DFT results

Task: estimate the transition-state theory on rev-vdW-DF2//r²SCAN+rVV10 result for the reaction Ru(EtCp)2 → C14H17Ru* + H* (by C-H scission; Ru(EtCp)2 = bis(ethylcyclopentadienyl)ruthenium) at a full inhibitor layer of (3-aminopropyl)triethoxysilane (bound by APTES → SiC9H22NO3* + ½ H2; 1.3 per nm²) on clean ruthenium (0001) surface (in-plane cell area 1.57 nm², pressure of the gas 10 Pa) (remark: not checked against measurements; the inhibitors move aside, over an unknown barrier; with estimated vibrations).
Answer: Arrhenius activation energy referenced to the adsorbed state at 250 °C 0.52 eV, log10 k_fwd (k_fwd in s⁻¹, adsorbed reactant) at 250 °C 7.8, base-10 logarithm of the reverse rate coefficient in s⁻¹ at 250 °C 4.9 and log10 of the reaction probability per surface collision at 250 °C -3.6

Q: What does transition-state theory on optB88-vdW//r²SCAN+rVV10 give for the reaction O-H* + MoO2Cl2 → O-MoO2Cl* + HCl at a full inhibitor layer of 3-hexyne (bound by hexyne + H* → C6H11*; 2.8 per nm²), less one molecule per cell, on wurtzite CoO(0001) with 5.7 bridging OH per nm² (a model of cobalt's native oxide) (1.40 nm² cell, gas at 10 Pa) (remark: not checked against measurements; this method nearly closes the oxide's gap; with estimated vibrations)?
A: The Arrhenius activation energy referenced to the adsorbed state at 400 °C is 0.67 eV, the log10 k_fwd (k_fwd in s⁻¹, adsorbed reactant) at 400 °C is 7.4 and the log10 of the reaction probability per surface collision at 400 °C is 0.0.

Q: What does transition-state theory on rev-vdW-DF2//r²SCAN+rVV10 give for the reaction [C6H5O3P]H* + Ru(EtCp)2 → [C6H5O3P]Ru(EtCp)* + EtCpH (Ru(EtCp)2 = bis(ethylcyclopentadienyl)ruthenium) at a full inhibitor layer of phenylphosphonic acid (bound by PhPO3H2 + OH* → PC6H6O3* + H2O; 3.4 per nm²) on amorphous SiO2 with 4.1 OH/nm² (in-plane cell area 1.45 nm², pressure of the gas 10 Pa) (remark: not checked against measurements; from a constrained structure, not a true saddle; one patch of a glass that a learned potential made; the slab has a lower form; with estimated vibrations)?
A: The Arrhenius activation energy referenced to the adsorbed state at 250 °C is 2.35 eV, the log10 k_fwd (k_fwd in s⁻¹, adsorbed reactant) at 250 °C is -11.6, the base-10 logarithm of the reverse rate coefficient in s⁻¹ at 250 °C is 2.0 and the log10 of the reaction probability per surface collision at 250 °C is -25.0.

Q: What does transition-state theory on rev-vdW-DF2//r²SCAN+rVV10 give for the reaction Ru(tmm)(CO)3 → Ru(tmm)(CO)2* + CO* (Ru(tmm)(CO)3 = tricarbonyl(trimethylenemethane)ruthenium) at a full inhibitor layer of phenol (bound by phenol → C6H5O* + ½ H2; 5.6 per nm²) on clean (100)-oriented TiN surface (in-plane cell area 1.78 nm², pressure of the gas 10 Pa) (remark: not checked against measurements; a surface atom is drawn up, over an unknown barrier; from a constrained structure, not a true saddle; with estimated vibrations)?
A: The Arrhenius activation energy referenced to the adsorbed state at 250 °C is 5.99 eV, the log10 k_fwd (k_fwd in s⁻¹, adsorbed reactant) at 250 °C is -46.4 and the log10 of the reaction probability per surface collision at 250 °C is -61.6.

Q: What does transition-state theory on ωB97M-V//r²SCAN+rVV10 give for the reaction Mo(CO)6 → Mo(CO)5* + CO at a full inhibitor layer of trimethoxy(phenyl)silane (bound by SiPh(OMe)3 + H* → SiC8H11O2* + CH4O; 1.8 per nm²), less one molecule per cell, on amorphous Al2O3 with 7.2 OH/nm² (in-plane cell area 1.11 nm², pressure of the gas 10 Pa) (remark: not checked against measurements; one patch of a glass that a learned potential made; the slab has a lower form; with estimated vibrations)?
A: The Arrhenius activation energy referenced to the adsorbed state at 250 °C is 1.25 eV, the log10 k_fwd (k_fwd in s⁻¹, adsorbed reactant) at 250 °C is 1.1, the base-10 logarithm of the reverse rate coefficient in s⁻¹ at 250 °C is 6.4 and the log10 of the reaction probability per surface collision at 250 °C is -8.4.

Task: estimate the transition-state theory on optB88-vdW//r²SCAN+rVV10 result for the reaction Ru(tmm)(CO)3 → Ru(CO)3* + tmm* (Ru(tmm)(CO)3 = tricarbonyl(trimethylenemethane)ruthenium) at a full inhibitor layer of octylphosphonic acid (bound by OctPO3H2 → PC8H18O3* + ½ H2; 5.4 per nm²) on clean copper (111) surface (in-plane cell area 1.48 nm², pressure of the gas 10 Pa) (remark: not checked against measurements; a structure isn't fully relaxed; a surface atom is drawn up, over an unknown barrier; from a constrained structure, not a true saddle; its electronic state is in doubt; the inhibitors move aside, over an unknown barrier; with estimated vibrations).
Answer: Arrhenius activation energy referenced to the adsorbed state at 250 °C 4.32 eV, log10 k_fwd (k_fwd in s⁻¹, adsorbed reactant) at 250 °C -28.4 and log10 of the reaction probability per surface collision at 250 °C -42.8

Q: What does transition-state theory on rev-vdW-DF2//r²SCAN+rVV10 give for the reaction O-H* + LaCp3 → O-La(C5H5)2* + CpH (LaCp3 = tris(cyclopentadienyl)lanthanum) at a full inhibitor layer of (dimethylamino)trimethylsilane (bound by SiMe3(NMe2) + H* → SiC3H9* + C2H7N; 2.5 per nm²) on amorphous HfO2 with 6.7 OH per nm² (1.19 nm² cell, gas at 10 Pa) (remark: not checked against measurements; one patch of a glass that a learned potential made; with estimated vibrations)?
A: The Arrhenius activation energy referenced to the adsorbed state at 250 °C is 2.07 eV, the log10 k_fwd (k_fwd in s⁻¹, adsorbed reactant) at 250 °C is -8.4, the base-10 logarithm of the reverse rate coefficient in s⁻¹ at 250 °C is 9.3 and the log10 of the reaction probability per surface collision at 250 °C is -18.0.

Q: What does transition-state theory on rev-vdW-DF2//r²SCAN+rVV10 give for the reaction C2H5O* + H2 → EtOH + H* at a full inhibitor layer of ethanol (bound by EtOH + OH* → C2H5O* + H2O; 4.5 per nm²) on hydroxylated m-ZrO2(-111) with 4.5 bridging OH/nm² (in-plane cell area 1.33 nm², pressure of the gas 10 Pa) (remark: r2SCAN+rVV10 missed its lab check on layers' densities and losses)?
A: The Arrhenius activation energy referenced to the adsorbed state at 250 °C is 1.31 eV, the log10 k_fwd (k_fwd in s⁻¹, adsorbed reactant) at 250 °C is -1.6, the base-10 logarithm of the reverse rate coefficient in s⁻¹ at 250 °C is 10.2, the Ea for desorption of the gaseous product (Arrhenius, 250 °C) is 0.88 eV, the log10[k_des(product) (s⁻¹)] at 250 °C is 8.4 and the log10 of the reaction probability per surface collision at 250 °C is -16.9.

Q: What does transition-state theory on r²SCAN+rVV10 give for the reaction C5H7O2* + H2O → Hacac + OH* at a full inhibitor layer of acetylacetone (enol) (bound by Hacac → C5H7O2* + ½ H2; 2.7 per nm²) on bare Co(0001) (1.47 nm² cell, gas at 10 Pa) (remark: this method missed its lab check on layers' densities and losses; a higher saddle may lie on the way)?
A: The Arrhenius activation energy referenced to the adsorbed state at 250 °C is 0.72 eV, the log10 of the pre-exponential factor for the reaction from the adsorbed state in s⁻¹ at 250 °C is 10.8, the log10 k_fwd (k_fwd in s⁻¹, adsorbed reactant) at 250 °C is 3.8, the base-10 logarithm of the reverse rate coefficient in s⁻¹ at 250 °C is 12.1 and the log10 of the reaction probability per surface collision at 250 °C is -7.7.

Q: What does transition-state theory on rev-vdW-DF2//r²SCAN+rVV10 give for the reaction N-H* + Ru(tmm)(CO)3 → N-Ru(CO)3(tmm·H)* (Ru(tmm)(CO)3 = tricarbonyl(trimethylenemethane)ruthenium) on Si(100)-(2×1):NH2,H (one pair per dimer, NH2 confined to one side of the dimer row) (in-plane cell area 1.18 nm², pressure of the gas 10 Pa) (remark: this method missed its lab check on sticking probabilities; the saddle may be that of another motion; with estimated vibrations)?
A: The Arrhenius activation energy referenced to the adsorbed state at 250 °C is 1.04 eV, the log10 k_fwd (k_fwd in s⁻¹, adsorbed reactant) at 250 °C is 1.8, the base-10 logarithm of the reverse rate coefficient in s⁻¹ at 250 °C is 7.7 and the log10 of the site-normalized forward reaction rate in s⁻¹ at 250 °C, treating the reaction as irreversible is -7.6.

Q: What does transition-state theory on ωB97M-V//r²SCAN+rVV10 give for the reaction [C4H9S]* + Hf(NMe2)4 → NMe2* + [C4H9S]Hf(NMe2)3 (Hf(NMe2)4 = tetrakis(dimethylamido)hafnium) at a full inhibitor layer of butanethiol (bound by BuSH + OH* → C4H9S* + H2O; 5.8 per nm²), less one molecule per cell, on hexagonal La2O3(0001) surface with a hydroxyl density of 10.0 OH/nm² (in-plane cell area 1.20 nm², pressure of the gas 10 Pa) (remark: not checked against measurements; from a constrained structure, not a true saddle; other bonds change too; the slab has a lower form; the surface has many forms, and lower ones may exist; with estimated vibrations)?
A: The Arrhenius activation energy referenced to the adsorbed state at 250 °C is 3.96 eV, the log10 k_fwd (k_fwd in s⁻¹, adsorbed reactant) at 250 °C is -31.0 and the log10 of the reaction probability per surface collision at 250 °C is -42.7.

Q: What does transition-state theory on optB88-vdW//r²SCAN+rVV10 give for the reaction Ru(CO)3(tmm·H)* + H2 → RuH(CO)3* + tmm·H2 on amorphous MoO3 with 4.1 OH per nm² (a model of molybdenum's native oxide), carrying the product of O-H* + Ru(tmm)(CO)3 → O-Ru(CO)3(tmm·H)* (1.46 nm² cell, gas at 10 Pa) (remark: not checked against measurements; one patch of a glass that a learned potential made)?
A: The Arrhenius activation energy referenced to the adsorbed state at 250 °C is 1.35 eV, the log10 k_fwd (k_fwd in s⁻¹, adsorbed reactant) at 250 °C is -2.7, the base-10 logarithm of the reverse rate coefficient in s⁻¹ at 250 °C is -1.2, the Ea for desorption of the gaseous product (Arrhenius, 250 °C) is 0.73 eV, the log10[k_des(product) (s⁻¹)] at 250 °C is 10.1 and the log10 of the reaction probability per surface collision at 250 °C is -14.0.

Task: estimate the transition-state theory on r²SCAN+rVV10 result for the reaction EtOH → OEt* + H* (by O-H scission, with the H going to the surface's N; EtOH = ethanol) on bare TaN(100) (cubic, distorted) (in-plane cell area 1.54 nm², pressure of the gas 10 Pa) (remark: this method missed its lab check on sticking probabilities; a structure isn't fully relaxed; the ideal slab's distortion is peculiar to this cell).
Answer: Arrhenius activation energy referenced to the adsorbed state at 250 °C 0.13 eV, log10 of the pre-exponential factor for the reaction from the adsorbed state in s⁻¹ at 250 °C 12.7, log10 k_fwd (k_fwd in s⁻¹, adsorbed reactant) at 250 °C 11.5, base-10 logarithm of the reverse rate coefficient in s⁻¹ at 250 °C 5.2 and log10 of the site-normalized forward reaction rate in s⁻¹ at 250 °C, treating the reaction as irreversible 4.5

Q: What does transition-state theory on r²SCAN+rVV10 give for the reaction Hf(NMe2)4 → C8H23HfN4* + H* (by C-H scission; Hf(NMe2)4 = tetrakis(dimethylamido)hafnium) at a full inhibitor layer of tris(dimethylamino)(methyl)silane (bound by SiMe(NMe2)3 → SiC5H15N2* + C2H6N*; 1.3 per nm²) on clean tungsten (110) surface (in-plane cell area 1.48 nm², pressure of the gas 10 Pa) (remark: not checked against measurements; an unconfirmed saddle; the inhibitors move aside, over an unknown barrier; with estimated vibrations)?
A: The Arrhenius activation energy referenced to the adsorbed state at 250 °C is 1.60 eV, the log10 of the pre-exponential factor for the reaction from the adsorbed state in s⁻¹ at 250 °C is 8.5, the log10 k_fwd (k_fwd in s⁻¹, adsorbed reactant) at 250 °C is -6.9 and the log10 of the reaction probability per surface collision at 250 °C is -18.1.

Task: estimate the transition-state theory on r²SCAN+rVV10 result for the reaction [C4H9O3P]H* + HfCl4 → [C4H9O3P]HfCl3* + HCl at a full inhibitor layer of butylphosphonic acid (bound by BuPO3H2 + OH* → PC4H10O3* + H2O; 1.4 per nm²), less one molecule per cell, on amorphous WO3 with 4.1 OH per nm² (a model of tungsten's native oxide) (1.46 nm² cell, gas at 10 Pa) (remark: not checked against measurements; one patch of a glass that a learned potential made; with estimated vibrations).
Answer: Arrhenius activation energy referenced to the adsorbed state at 250 °C 0.31 eV, log10 of the pre-exponential factor for the reaction from the adsorbed state in s⁻¹ at 250 °C 13.1, log10 k_fwd (k_fwd in s⁻¹, adsorbed reactant) at 250 °C 10.2, base-10 logarithm of the reverse rate coefficient in s⁻¹ at 250 °C 12.0, Ea for desorption of the gaseous product (Arrhenius, 250 °C) 0.32 eV and log10(A_des / s⁻¹) for the gaseous product at 250 °C 15.9

Q: What does transition-state theory on rev-vdW-DF2//r²SCAN+rVV10 give for the reaction Ru(EtCp)(dmpd) → Ru(EtCp)* + dmpd* (Ru(EtCp)(dmpd) = (2,4-dimethylpentadienyl)(ethylcyclopentadienyl)ruthenium) on bare TiSi2(001) in the C54 phase (in-plane cell area 1.57 nm², pressure of the gas 10 Pa) (remark: this method missed its lab check on sticking probabilities; a higher saddle may lie on the way; its electronic state is in doubt; the adsorbed molecule has a nearly broken bond; the saddle may be that of another motion; the slab has a lower form)?
A: The Arrhenius activation energy referenced to the adsorbed state at 250 °C is 0.70 eV and the log10 k_fwd (k_fwd in s⁻¹, adsorbed reactant) at 250 °C is 7.9.

Q: What does transition-state theory on rev-vdW-DF2//r²SCAN+rVV10 give for the reaction O-H* + Ru(PhEt)(Et-chd) → O-Ru(PhEt)(Et-chd·H)* (Ru(PhEt)(Et-chd) = (1-ethyl-1,4-cyclohexadiene)(ethylbenzene)ruthenium) on amorphous InGaZnO4 with 6.9 OH/nm² (in-plane cell area 1.16 nm², pressure of the gas 10 Pa) (remark: this method missed its lab check on sticking probabilities; a lower path may exist; crowded by its periodic images; one patch of a glass that a learned potential made; the slab has a lower form)?
A: The Arrhenius activation energy referenced to the adsorbed state at 250 °C is 1.11 eV, the log10 k_fwd (k_fwd in s⁻¹, adsorbed reactant) at 250 °C is 1.3, the base-10 logarithm of the reverse rate coefficient in s⁻¹ at 250 °C is 6.4 and the log10 of the site-normalized forward reaction rate in s⁻¹ at 250 °C, treating the reaction as irreversible is -4.3.

Q: What does transition-state theory on r²SCAN+rVV10 give for the reaction MoO2Cl2 → MoO2Cl2* (between the inhibitors) at a full inhibitor layer of octylphosphonic acid (bound by OctPO3H2 → PC8H18O3* + ½ H2; 5.9 per nm²), less one molecule per cell, on clean molybdenum (110) surface (in-plane cell area 1.54 nm², pressure of the gas 10 Pa) (remark: not checked against measurements; from a constrained structure, not a true saddle; the reference layer relaxed to a lower form; the top may be a constrained point on the way into the layer; with estimated vibrations)?
A: The Arrhenius activation energy referenced to the adsorbed state at 400 °C is 1.01 eV, the log10 of the pre-exponential factor for the reaction from the adsorbed state in s⁻¹ at 400 °C is 11.8, the log10 k_fwd (k_fwd in s⁻¹, adsorbed reactant) at 400 °C is 4.3 and the log10 of the reaction probability per surface collision at 400 °C is -6.7.

Q: What does transition-state theory on rev-vdW-DF2//r²SCAN+rVV10 give for the reaction Ru(tmm)(CO)3 → Ru(tmm)(CO)2* + CO* (Ru(tmm)(CO)3 = tricarbonyl(trimethylenemethane)ruthenium) at a full inhibitor layer of (dimethylamino)trimethylsilane (bound by SiMe3(NMe2) → SiC4H12N* + CH3*; 1.1 per nm²) on bare W-terminated WC(0001) (in-plane cell area 0.88 nm², pressure of the gas 10 Pa) (remark: not checked against measurements; with estimated vibrations)?
A: The Arrhenius activation energy referenced to the adsorbed state at 250 °C is 0.20 eV, the log10 k_fwd (k_fwd in s⁻¹, adsorbed reactant) at 250 °C is 11.2, the base-10 logarithm of the reverse rate coefficient in s⁻¹ at 250 °C is 8.6 and the log10 of the site-normalized forward reaction rate in s⁻¹ at 250 °C, treating the reaction as irreversible is 4.2.

Q: What does transition-state theory on r²SCAN+rVV10 give for the reaction Ru(tmm)(CO)3 → C7H5O3Ru* + H* (by C-H scission; Ru(tmm)(CO)3 = tricarbonyl(trimethylenemethane)ruthenium) at a full inhibitor layer of pyridine (bound by pyridine → C5H4N* + ½ H2; 4.2 per nm²), less one molecule per cell, on clean platinum (111) surface (in-plane cell area 1.67 nm², pressure of the gas 10 Pa) (remark: not checked against measurements; from a constrained structure, not a true saddle; the inhibitors move aside, over an unknown barrier; the rate leaves out the wait in a deeper state, so may be far too fast; the top may be a constrained point on the way into the layer; with estimated vibrations)?
A: The Arrhenius activation energy referenced to the adsorbed state at 250 °C is 0.60 eV, the log10 of the pre-exponential factor for the reaction from the adsorbed state in s⁻¹ at 250 °C is 12.1, the log10 k_fwd (k_fwd in s⁻¹, adsorbed reactant) at 250 °C is 6.3, the base-10 logarithm of the reverse rate coefficient in s⁻¹ at 250 °C is -6.4 and the log10 of the reaction probability per surface collision at 250 °C is -6.4.